First-principles data

orthorhombic BaHfZrOs₃PtAl₂ [Pmmn, orthorhombic] / DFT (PBEsol) / magnetic moment: 0.00 μB per atom
triclinic CaNi₃₅Zn₄₄ [P1̄, triclinic] / r2SCAN meta-GGA / magnetic moment: 0.00 μB per atom
triclinic CuZn₇Ge₈N₁₆ [P1, triclinic] / r2SCAN meta-GGA (remark: the magnetic order is undecided) / magnetic moment: 0.03 μB per atom
cubic Mg₆AlO₈ [Fm3̄m, cubic] / r2SCAN meta-GGA (remark: the magnetic order is undecided) / magnetic moment: 0.07 μB per atom
cubic La₃AlBr₃ [Pm3̄m, cubic] / r2SCAN+rVV10 / magnetic moment: 0.00 μB per atom
Co3(BO3)2 [Pnnm] / r2SCAN meta-GGA / magnetic moment: 0.00 μB per atom
trigonal CuBe₂AlO₄ [P3̄m1, trigonal] / r2SCAN meta-GGA / magnetic moment: 0.00 μB per atom
monoclinic Sr₄Ni₃O₁₀ [P2₁/c, monoclinic] / r2SCAN meta-GGA / magnetic moment: 0.00 μB per atom
LaW2Si2C [P4/mmm] / r2SCAN meta-GGA / magnetic moment: 0.00 μB per atom
tetragonal Ba₃Sc₂O₆ [I4/mmm, tetragonal] / r2SCAN meta-GGA / magnetic moment: 0.00 μB per atom
monoclinic NiPd₃AlGe₃ [Pm, monoclinic] / r2SCAN meta-GGA / magnetic moment: 0.00 μB per atom
CaSiF6 [P-1] / r2SCAN meta-GGA / magnetic moment: 0.00 μB per atom